First-principles data

FePd$_6$Sn (P4/mmm, No. 123) by r²SCAN -> Sn 5p electron count per atom (filled states) 2.4, band center ε_5p − E$_F$ of occupied Sn states -4.23 eV